Computed values

Task: estimate the r²SCAN result for tetragonal YMg$_{2}$ [I4/mmm, tetragonal].
Answer: shear modulus 24 GPa and Young's modulus 61 GPa

Q: What does r²SCAN+U give for triclinic GaCrVO$_{4}$Cl [P-1, triclinic]?
A: The shear modulus is 52 GPa and the Young's modulus is 132 GPa.

Q: What does PBEsol give for monoclinic PbHgS$_{2}$ [C2/m, monoclinic]?
A: The shear modulus is 19 GPa and the Young's modulus is 49 GPa.

Q: What does r²SCAN give for KSc2InS4 [P2/m]?
A: The shear modulus is 34 GPa and the Young's modulus is 83 GPa.

Q: What does r²SCAN give for AlB2-type niobium diboride [P6/mmm, hexagonal]?
A: The shear modulus is 210 GPa and the Young's modulus is 510 GPa.
In experiments on NbB2 (P6/mmm), the Young's modulus is 650 GPa (hexagonal).

Q: What does r²SCAN+rVV10 give for orthorhombic Li$_{2}$Ti$_{3}$Fe$_{2}$Co$_{2}$Ge$_{3}$ [Imm2, orthorhombic]?
A: The shear modulus is 114 GPa and the Young's modulus is 281 GPa.

Task: estimate the r²SCAN result for tetragonal cadmium metasilicate (CdSiO$_{3}$) [I4$_{1}$/a, tetragonal].
Answer: shear modulus 68 GPa and Young's modulus 179 GPa

Task: estimate the r²SCAN+rVV10 result for hexagonal SrPtSb [P-6m2, hexagonal].
Answer: shear modulus 29 GPa and Young's modulus 76 GPa